formula & symmetry & system & functional & remark & ΔE$_f$ [eV] \\
\hline
Fe5GaAl2 & I4/mmm & neutral Ga vacancy, 32-atom cell, from the pure elements & PBEsol & doubtful & 2.95 \\
ZrNiInSe$_3$ & Cmcm & neutral nickel vacancy (V$_{Ni}$), pure-element reservoirs, 36-atom supercell & r2SCAN+rVV10 & - & 0.45 \\
TaWSe$_4$ & Pmma & neutral tungsten on the selenium site (W$_{Se}$) (next to 2 Ta and 1 W), pure-element reservoirs, 24-atom supercell & PET-OMAD-S (machine-learned potential) & doubtful: it includes the strain energy of another functional's geometry & 5.13 \\
Fe$_3$Co$_4$Pt & I4/mmm & neutral iron on the cobalt site (Fe$_{Co}$), pure-element reservoirs, 32-atom supercell & HSE06 & doubtful: it includes the strain energy of another functional's geometry & 0.47 \\